Simulation summary

At the RPBE//r2SCAN+rVV10 level, initially bare Ru(0001), after adsorbing 7.9 F per nm² (0.76 nm² cell) (remark: r2SCAN+rVV10 missed its lab check on level shifts) shows a work function of 6.44 eV and a change in work function from the unmodified surface of 1.65 eV.
At the r2SCAN on r2SCAN+rVV10 geometries level, the reaction Si-H + HBr → Si-Br + H2 of one molecule with one Si-H bond in amorphous hydrogenated silicon nitride (SiN:H) with 20 atomic percent hydrogen (simulation cell Si44N62H26) (one 1.48 Å bond selected for low TS energy, d(Si–H) = 1.48 Å and d(Si–N) = 1.74, 1.75, 1.78 Å at the attacked Si, leaving H bonded to 1 Si) (remark: the same calculation in r2SCAN+rVV10 missed its lab check on reaction energies; the glass is a bond-switching model) shows a reaction energy (from the free gas and the empty glass, with the by-product removed to the gas, negative if favourable) of -0.60 eV.